DFT results

Within PBEsol on HSE06 geometries, the model's 7 Si atoms bonded to three Si and one O in the Si in a stack of Si(001)–Si4O5N2 interface (remark: atoms' shifts narrowly missed their lab check; one small model of the interface; the frozen core made Si's shifts 12% too large in test molecules) is found to have a mean initial-state Si 2p BE shift vs. the mean line inside the Si of 0.46 eV, a lower end of the range of initial-state Si 2p binding energy shifts from the average line inside the Si of 0.16 eV and an initial-state Si 2p binding energy shift (maximum value, zero at the mean line inside the Si) of 0.89 eV. The model's 13 Si atoms bonded to four O in the amorphous SiO2 on the channel's upper face in a stack of HfO2/SiO2 on Si(001) (model 2) was studied in PBEsol on HSE06 geometries (remark: atoms' shifts narrowly missed their lab check; one small model of the interface; the frozen core made Si's shifts 12% too large in test molecules; includes this model's interface dipole), where its mean initial-state Si 2p BE shift vs. the mean line inside the Si equals 1.65 eV, its lower end of the range of initial-state Si 2p binding energy shifts from the average line inside the Si equals 1.26 eV and its initial-state Si 2p binding energy shift (maximum value, zero at the mean line inside the Si) equals 2.09 eV.